Calculated properties

collision-limit rate theory on ωB97M-V//ωB97X-D3(BJ) predicts that Ni(CH2CHCH2)Cp + GeH4 → NiHCp + GeH3CH2CHCH2 (ligand exchange, gas phase) (remark: not checked against measurements; no saddle was found, and the real rate may be far lower; needs a change of spin, so may be far slower; a second search found a slower path, over a saddle) has a log10 of an upper bound on the reaction probability per collision (100 °C, singlet path, high-pressure limit) of -10.9, a log10 of an upper bound on the reaction probability per collision (200 °C, singlet path, high-pressure limit) of -7.8, a log10 of an upper bound on the reaction probability per collision (300 °C, singlet path, high-pressure limit) of -5.8 and a log10 of an upper bound on the reaction probability per collision (400 °C, singlet path, high-pressure limit) of -4.4.